When a neutral Sn vacancy (site 2 of 3) in trigonal ordered Sn<sub>0.1875</sub>Ge<sub>0.6875</sub>Si<sub>0.125</sub> (space group P3m1) (cell size N<sub>atoms</sub> = 48) is calculated with PBEsol, the theoretical HOMO-LUMO gap is 0.000 eV. When a neutral Sb interstitial in orthorhombic CsKSb<sub>3</sub> (space group Fmmm) (cell size N<sub>atoms</sub> = 30) is calculated with r²SCAN, the theoretical HOMO-LUMO gap is 0.000 eV. We ran HSE06 on a vanadium dopant on a Ti site (site 1 of 4) in rhombohedral ordered TiPtGe<sub>0.75</sub>Si<sub>0.25</sub> (space group R3m) (1 out of 12) and found that its theoretical HOMO-LUMO gap is 1.118 eV, its total spin moment per cell is 1 μ_B and its highest spin moment of any atom is 1.508 μ_B. When an In dopant on a Si site in orthorhombic SrAg<sub>2</sub>SiTe<sub>4</sub> (space group I222) (1 out of 4) is calculated with PBEsol, the theoretical HOMO-LUMO gap is 0.000 eV.